According to PBE0-D3(BJ)//ωB97X-D3(BJ), the dissociation of TiCl(OH)2 into Ti(OH)2 and Cl in the gas phase (remark: not checked against measurements) has a bond dissociation energy D_0 of 4.82 eV. According to r2SCAN meta-GGA, Ti on Si's site next to interstitial H in β-Si3N4 (P63/m) (charge -2, Cs symmetry, local vibrational mode: the 3rd highest of 7) has a harmonic ¹⁴N → ¹⁵N isotope shift for an N atom 2.12 Å from the defect H atom of -1.3 1/cm. According to HSE06 hybrid DFT, a K substitutional on Ga in wurtzite gallium nitride (ground-state configuration in each charge state) (remark: not checked against measurements) has a lowest eigenvalue of the elastic dipole tensor in charge state -1, with the Fermi level at the VBM (positive for lattice expansion) of 17.7 eV, a middle of the three eigenvalues of the elastic dipole P, charge state q = -1, Fermi level pinned at the VBM, P > 0 for expansion of 18.3 eV and an elastic dipole tensor, max. principal value (q = -1, EF at VBM, > 0 for expansion) of 20.5 eV. At the r2SCAN-D4//ωB97X-D3(BJ) level, the gas-phase electron-impact dissociative ionization e + SbF2Cl → SbF2⁺ + Cl + 2e (remark: not checked against measurements) shows a 0 K thermochemical threshold energy of 12.37 eV. According to r2SCAN+rVV10, the reaction Si-H* + Zr(NMe2)4 → Si-Zr(NMe2)3* + HNMe2 (ligand exchange on a hydrogen-ended surface) on Si0.5Ge0.5(100)-(2×1), with one H on each dimer atom (1.22 nm² cell) (remark: not checked against measurements; one random arrangement of the alloy) has an energy of adsorption before reaction, with negative values for bound states of -0.69 eV, a net reaction energy including product desorption, from separated reactants to separated products of -0.26 eV, a reaction energy ΔE, separated reactants → adsorbed products (before desorption) of -0.63 eV and an energy required to desorb the gaseous product of 0.36 eV. At the CCSD(T)//ωB97X-D3(BJ) level, the gas-phase electron-impact dissociative ionization CH2CHO + e⁻ → CH2⁺ + HCO + 2e⁻ (parent molecule: vinoxy radical) (remark: not checked against measurements) shows a 0 K thermochemical threshold energy of 14.53 eV. At the r2SCAN meta-GGA level, a H–C defect pair (H_{i}–C_{N}) in boron nitride (BN) (F-43m) (ground-state configuration in each charge state) (remark: the pair may not be bound; not checked against measurements) shows a relaxation volume in charge state -2 with the Fermi level at the valence band maximum of 7.3 Å3, a defect relaxation volume in charge state -2 at EF = E_CBM of 6.2 Å3, a minimum dE_f/dε over defect orientations for biaxial tensile strain in the (001) plane, q = -2, EF at the VBM of -287 meV/%, an upper bound over defect orientations of the formation energy change per unit tensile biaxial strain in the (001) plane, charge -2, Fermi level at VBM of -265 meV/%, a strain derivative of the defect formation energy for uniaxial stress along [110] (tensile strain positive), charge state -2, EF at the VBM, minimum over defect orientations of -164 meV/% and a max ∂E_form/∂ε for [110] uniaxial stress, tension positive, maximum taken over orientations, charge state q = -2, εF = VBM of -124 meV/%. According to RPBE on rescaled r2SCAN geometries, O hopping between interstitial positions in palladium (Pd) (Fm-3m) (remark: the same calculation in r2SCAN missed its lab check on diffusivities; run without spin, though r2SCAN would give the crystal moments) has a migration barrier for 3D diffusion without ZPE correction of 0.68 eV and an energy barrier to diffusion in 3D with zero-point vibrational energy from r2SCAN of 0.65 eV. At the PBEsol on r2SCAN+rVV10 geometries level, N dopant on the O site at the 180° (010) domain wall in orthorhombic Pca2_1 Hf0.5Zr0.5O2 (wall: tetragonal pattern retained and polar layers in register, cation order: alternating planes along c, charge: -1, defect position: (0.25, 0.25, 0.25) in nonpolar parent cell, site: O (CN 4), wall area per defect: 53 Å², wall motion: O stays in its cation tetrahedron) (remark: not checked against measurements; uncorrected for its images' field, which can attract the wall) shows a barrier to the wall stepping through the defect in the more favorable direction of 0.102 eV, an activation energy for the domain wall to step through the defect (harder direction) of 0.322 eV, an overall activation energy for the domain wall to cross the defect, easier direction of 0.347 eV and a largest overall uphill energy for the domain wall to get past the defect, harder of the two directions of 0.361 eV. At the HISS level, V_O + F near the interface of a-HfO2 on a-In3GaZn2O8 (1.2 Å into the a-In3GaZn2O8 from interface 1) (remark: one site in one model; not checked against measurements) shows an energy required to remove the F atom to a free neutral atom at fixed defect charge +1 of 5.79 eV and an energy required to remove the F atom to a free atom, with the Fermi level at the CBM of amorphous In3GaZn2O8 of 4.79 eV. At the r2SCAN meta-GGA level, an O atom (bonded to 3 Ga; 3.37 Å from the defect) at an O vacancy holding two H (charge 0; as two H on metals; the missing O was bonded to 2 Ga and 2 Zn; nearest metals Zn at 1.8 Å, Ga at 2.0 Å, Ga at 2.1 Å, Zn at 2.3 Å and Ga at 3.3 Å) in amorphous gallium-zinc oxide (5:1 Ga:Zn) (remark: not checked against measurements; a learned potential made the glass; with the core hole its sign may differ) shows an O 1s binding energy shift without final-state effects, relative to the O average in the defect-free film of -0.08 eV and an initial-state O 1s core-level binding energy shift relative to the same atom in the defect-free structure of 0.12 eV. At the rev-vdW-DF2//r2SCAN+rVV10 level, the reaction Mo(C6H6)* + H2 → MoH(C6H6)* + H* (with that H on an atom that held the fragment) on Mo(C6H6)2-treated amorphous Al2O3 (7.2 OH/nm², Mo(C6H6) adsorbed, C6H6 released) (cell footprint 1.11 nm²) (remark: not checked against measurements; one patch of a glass that a learned potential made; the precursor's own reaction is doubtful; the slab has a lower form) shows a reaction energy before product desorption, relative to the separated reactants, with the surface annealed of 0.79 eV. At the ωB97M-V//ωB97X-D3(BJ) level, the gas-phase dissociation AlF3(SMe2)⁻ (in loosely held pieces) → AlF2(SMe2)⁻ (as loosely held pieces) + F (remark: not checked against measurements) shows a dissociation energy (T = 0 K) of 6.37 eV. According to transition-state theory on ωB97M-V//r2SCAN+rVV10, MoO2Cl2 adsorbed on a full inhibitor layer of butyltrihydroxysilane (bound by Si(nBu)(OH)3 + H* → SiC4H11O2* + H2O; 2.8 per nm²), less one molecule per cell, on OH-terminated amorphous SiO2 (4.1 OH nm⁻²) (supercell area 1.45 nm², p_gas = 10 Pa) (remark: not checked against measurements; one patch of a glass that a learned potential made; the slab has a lower form; with estimated vibrations) has a log10 of the equilibrium fractional coverage of the molecular (non-dissociated) precursor state at 400 °C, ignoring its reactions of -6.3. At the r2SCAN meta-GGA level, the F interstitial in AlMo3 (Pm-3n) (energetically preferred site, F with 1 Al and 3 Mo neighbors) shows a shortest F-Al interatomic distance of 1.75 Å, a shortest F-Mo interatomic distance of 2.07 Å and a distance from F to the nearest ideal Al lattice site of 1.41 Å. At the transition-state theory on r2SCAN-D4//ωB97M-V level, the gas-phase reaction Ca(OiPr)2 → CaH(OiPr) + Me2CO (remark: not checked against measurements; the saddle lies below the separated products) shows a decadic logarithm of k∞ in s⁻¹ at a temperature of 200 °C of -4.5, a decadic logarithm of k∞ in s⁻¹ at a temperature of 300 °C of -0.3 and a decadic logarithm of k∞ in s⁻¹ at a temperature of 400 °C of 2.6. According to LAK on r2SCAN geometries, an O atom (bonded to 1 Ga and 3 Zn; 3.25 Å from the defect) at an O vacancy (charge +2; the missing O was bonded to 4 Zn; nearest metals Zn at 2.1 Å, Zn at 2.4 Å, Zn at 2.5 Å, Zn at 2.9 Å and Ga at 3.0 Å) in amorphous gallium-zinc oxide (1:2 Ga:Zn) (remark: such values missed their lab check; a learned potential made the glass; includes a lasting rearrangement of the glass) has a ¹⁷O NMR quadrupolar coupling parameter C_Q of 2.93 MHz. According to rev-vdW-DF2, the band of the bend of NH bonded to Al and Hf (mixed with the symmetric N-C stretch of CH3 bonded to N; the higher in wavenumber of 2 such; one mode per cell) at the reacting site after the step N-H* + Hf(NMe2)4 → N-Hf(NMe2)3* + HNMe2 on AlN(10-10) surface with each top-layer Al capped by one NH2 and each top-layer N by one H (cell covering 0.9 square nanometres) (remark: the product may have lower forms) has a harmonic frequency of 929 1/cm. According to rev-vdW-DF2//r2SCAN+rVV10, the ligand transfer F* + AlCl(CH3)2 → Cl* + AlF(CH3)2, which hands Cl to a top Ga atom (originally bonded to 3 F and 2 O; already with 1 Cl in place of as many F) on fluorinated beta-Ga2O3(010), 11.6 F/nm² (simulation cell with a 1.37 nm² cross-section parallel to the surface) (remark: r2SCAN+rVV10 missed its lab check on barriers; a higher saddle may lie on the way; other bonds change too; the surface is metastable, as it has a lower form) has a barrier for the reverse step, starting from the adsorbed products of 0.37 eV. At the HSE06 on r2SCAN geometries level, an O atom (bonded to 1 In and 2 Ga; 2.93 Å from the defect) at an O vacancy holding two H (charge +2; as one H on metal and a hydroxyl; the missing O was bonded to 2 In and 2 Zn; nearest metals In at 2.2 Å, In at 2.6 Å, Zn at 2.7 Å, Zn at 3.0 Å and In at 3.8 Å) in In-Ga-Zn oxide (amorphous, 2:1:2 metal atomic ratio) (remark: such values missed their lab check; a learned potential made the glass; the structure isn't a minimum in HSE06) shows a ¹⁷O NMR quadrupolar coupling parameter C_Q of 3.32 MHz. According to ωB97M-V without VV10//ωB97X-D3(BJ), gaseous Hf(GeH3)Cl3 (name: trichloro(germyl)hafnium) has an electric dipole moment of 0.76 D. At the r2SCAN+rVV10 level, EtCOOH adsorbed on amorphous Si2N2O with 1.7 NH2, 3.4 OH and 3.4 NH per nm² (molecular adsorption, coverage 0.85 nm⁻²) (remark: one small patch, and a learned potential made the glass; the surface is metastable, as it has a lower form) shows a shortest donor-H-to-acceptor distance in O-H···N hydrogen bonds from the adsorbate of 1.69 Å, a largest Δr(O–H) upon adsorption of 0.052 Å and a largest Δr(C–O) upon adsorption of -0.029 Å. According to rev-vdW-DF2, C2H4 adsorbed on Co/Si-terminated CoSi2(110) (remark: this method missed its lab check on binding energies) has a harmonic free energy of adsorption at 10 Pa and 200 °C of -0.15 eV, a harmonic free energy of adsorption at 10 Pa and 300 °C of 0.11 eV and a harmonic free energy of adsorption at 10 Pa and 400 °C of 0.36 eV. At the DD-r2SCAN level, Ta on Si's site in 4H-SiC (P63mc) (in its lowest form at each charge) (remark: not checked against measurements) shows a relaxation volume in charge state -1 with the Fermi level at the valence band maximum of 9.5 Å3, a defect relaxation volume in charge state -1 at EF = E_CBM of 9.0 Å3, a formation energy shift per percent of tensile biaxial (001) strain, q = -1, at EF = EV of -316 meV/% and a linear coefficient of E_f(ε) for uniaxial stress in the [100] direction, ε > 0 in tension, charge state -1, εF at the VBM of -126 meV/%. At the r2SCAN meta-GGA level, the O-S pair, with O interstitial and S substituting off-center for Al, in aluminum (Al) (Fm-3m) (108 atoms in the defect-free supercell) (remark: not checked against measurements; may include binding to the vacancy beside S) shows a binding energy Eb in the most energetically favorable arrangement identified (positive values indicate attraction) of 0.352 eV. According to TASK on r2SCAN+rVV10 geometries, a shorted capacitor of polar (Pca21) Hf0.5Zr0.5O2 (001) between Ti-ended TiN(111) electrodes (8 cation planes thick, ordered alloy, rock-salt TiN strained to fit the film, abrupt single-domain model, polarization counted from cubic fluorite, with 1/6 O removed for each outermost cation at its top interface, polarized away from the top interface) (remark: the same calculation in HSE06 missed its lab check; the film became distorted at an interface) has an EC − EF at the interface that the polarisation points away from of 1.02 eV, an n-type SBH (polarization into the interface) of 0.62 eV, a Φp (P pointing away from the interface) of 4.29 eV and a hole SBH at the interface on the head side of the polarization vector of 4.69 eV. According to optB88-vdW//rev-vdW-DF2, the bond scission of adsorbed CH3CHCO that gives CH2CHCO* and H* on cobalt (0001) (remark: not checked against measurements) has a surface reaction energy ΔE, each adsorbate in its own cell of -0.23 eV. According to HISS, an O vacancy holding two H in amorphous In-Ga-Zn oxide (In:Ga:Zn = 5:1:6) (mean over sites) (remark: a learned potential made the glass; not checked against measurements) has a minimum one-step diffusion barrier for H hopping between metal neighbors in the 0 charge state of 0.71 eV. According to r2SCAN meta-GGA, an In atom (bonded to 6 O; 3.20 Å from the defect) at an O vacancy holding one H (charge -1; as H on metal; the missing O was bonded to 1 In and 3 Zn; nearest metals In at 1.4 Å, Zn at 2.2 Å, Zn at 2.4 Å, Zn at 3.0 Å and In at 3.2 Å) in amorphous InGaZnO4 (a-InGaZnO4) (remark: such values missed their lab check, which had only other elements; a learned potential made the glass; metals trap two of the electrons, and in HSE06 such forms are almost never as stable as charge +1; includes a lasting rearrangement of the glass) has a quadrupole coupling constant C_Q of ¹¹⁵In of -117 MHz and an electric field gradient asymmetry parameter of 0.64. According to transition-state theory on r2SCAN+rVV10 (no better than guessing on published processes), the initial uptake of tetrakis(dimethylamido)molybdenum after the inhibitor acetylacetone (enol) (100 Pa; a layer with a one-molecule gap in each cell wherever it stays) on bare Mo(110) versus amorphous SiO2 with 4.1 OH per nm² (precursor at 10 Pa) (remark: this method missed its lab check on sticking probabilities; first steps on ideal surfaces, not a film's selectivity; one patch of a glass that a learned potential made; the slab has a lower form; this approach missed its lab check on selectivity; uptake on Mo(110) may be too high; uptake on SiO2 may be too high) has a log10 of the Mo(110)/SiO2 uptake rate ratio at 150 °C of -9.6, a log10 of the Mo(110)/SiO2 uptake rate ratio at 250 °C of -9.6 and a log10 of the Mo(110)/SiO2 uptake rate ratio at 350 °C of -9.5. According to optB88-vdW//r2SCAN+rVV10, the reaction Hf(NMe2)4 → Hf(NMe2)3* + NMe2* (Hf(NMe2)4 = tetrakis(dimethylamido)hafnium) at a full inhibitor layer of ethanol (bound by EtOH → C2H5O* + ½ H2; 5.9 per nm²), less one molecule per cell, on bare molybdenum(110) (cell footprint 1.54 nm²) (remark: not checked against measurements; a product has no bond to the surface, and might desorb; the inhibitors move aside, over an unknown barrier; the reference layer relaxed to a lower form) has an energy change of reaction from isolated reactants to adsorbed products of 1.19 eV. At the HSE06 hybrid DFT level, polar o-HfO2 with 12.5% of the cations replaced by Al, placed by filling adjacent cation planes normal to its b axis in turn, and 3.12% of the O sites vacant for compensation (0 GPa, relaxed Hf28Al4O62 supercell, single domain, 1-axis on the long axis, 3-axis on the polarization vector as defined from cubic fluorite) (remark: not checked against measurements) shows a d33 of -3.2 pm/V, a d31 of -4.3 pm/V, a d32 of -0.7 pm/V, a d15 of -11.5 pm/V, a d24 of 4.4 pm/V and a d33,f with in-plane substrate clamping, along c of -4.49 pm/V.